First-principles data

amorphous Al2O3 surface with an OH density of 7.2 nm⁻², reaction O-H* + Mo(NtBu)2(NMe2)2 → O-Mo(NtBu)2(NMe2)* + HNMe2 (Mo(NtBu)2(NMe2)2 = bis(tert-butylimido)bis(dimethylamido)molybdenum) at a full inhibitor layer of (dimethylamino)trimethylsilane (bound by SiMe3(NMe2) + H* → SiC3H9* + C2H7N; 2.7 per nm²), 1.11 nm² supercell; r2SCAN+rVV10 (remark: one patch of a glass that a learned potential made; the slab has a lower form); reacting H-N distance at the transition state 1.38 Å; reacting Mo-O distance at the transition state 2.44 Å; reacting O-H distance at the transition state 1.11 Å; reacting Mo-N distance at the transition state 2.26 Å
bare TiN(100) surface, reaction RuCp2 → C10H9Ru* + H* (by C-H scission, with the H going to the surface's N; RuCp2 = bis(cyclopentadienyl)ruthenium) at a full inhibitor layer of ethanol (bound by EtOH → C2H5O* + ½ H2; 6.7 per nm²), less one molecule per cell,, 1.78 nm² supercell; r2SCAN+rVV10; reacting H-N distance at the transition state 1.18 Å; reacting C-H distance at the transition state 1.60 Å; reacting C-Ti distance at the transition state 2.47 Å
amorphous HfO2 surface with an OH density of 6.7 nm⁻², reaction O-H* + HfCp(NMe2)3 → O-Hf(C5H5)(NMe2)2* + HNMe2 (HfCp(NMe2)3 = (cyclopentadienyl)tris(dimethylamido)hafnium) at a full inhibitor layer of acetylacetone (enol) (bound by Hacac + OH* → C5H7O2* + H2O; 3.3 per nm²), 1.19 nm² supercell; r2SCAN+rVV10 (remark: a surface atom is drawn up, over an unknown barrier; an unconfirmed saddle; one patch of a glass that a learned potential made); reacting H-N distance at the transition state 1.85 Å; reacting Hf-O distance at the transition state 2.75 Å; reacting O-H distance at the transition state 0.98 Å; reacting Hf-N distance at the transition state 2.15 Å
amorphous Si3N4 with 4.3 NH2 and 4.3 NH per nm², reaction N-H* + HfCp(NMe2)3 → N-Hf(C5H5)(NMe2)2* + HNMe2 (HfCp(NMe2)3 = (cyclopentadienyl)tris(dimethylamido)hafnium) at a full inhibitor layer of 2,2,6,6-tetramethyl-3,5-heptanedione (enol) (bound by Hthd + NH2* → C11H19O2* + NH3; 1.7 per nm²), less one molecule per cell,, 1.16 nm² cell; r2SCAN+rVV10 (remark: one patch of a glass that a learned potential made; the reference layer relaxed to a lower form; the slab has a lower form); reacting H-N distance at the transition state (shorter of two) 1.29 Å; reacting H-N distance at the transition state (longer of two) 1.30 Å; reacting Hf-N distance at the transition state (shorter of two) 2.21 Å; reacting Hf-N distance at the transition state (longer of two) 2.57 Å
amorphous SiO2 surface with an OH density of 4.1 nm⁻², reaction O-H* + HfCp(NMe2)3 → O-Hf(C5H5)(NMe2)2* + HNMe2 (HfCp(NMe2)3 = (cyclopentadienyl)tris(dimethylamido)hafnium) at a full inhibitor layer of pivalic acid (bound by tBuCOOH + OH* → C5H9O2* + H2O; 2.8 per nm²), less one molecule per cell,, 1.45 nm² supercell; r2SCAN+rVV10 (remark: an unconfirmed saddle; one patch of a glass that a learned potential made; the slab has a lower form); reacting H-N distance at the transition state 1.06 Å; reacting Hf-O distance at the transition state 2.92 Å; reacting O-H distance at the transition state 1.65 Å; reacting Hf-N distance at the transition state 2.28 Å
clean tungsten (110) surface, reaction [C4H10O3P]H* + HfCp(NMe2)3 → [C4H10O3P]Hf(C5H5)(NMe2)2* + HNMe2 (HfCp(NMe2)3 = (cyclopentadienyl)tris(dimethylamido)hafnium) at a full inhibitor layer of butylphosphonic acid (bound by BuPO3H2 → PC4H10O3* + ½ H2; 5.4 per nm²), less one molecule per cell,, 1.48 nm² supercell; r2SCAN+rVV10 (remark: an unconfirmed saddle; the reference layer relaxed to a lower form); reacting H-N distance at the transition state 1.38 Å; reacting Hf-O distance at the transition state 4.11 Å; reacting O-H distance at the transition state 1.15 Å; reacting Hf-N distance at the transition state 2.20 Å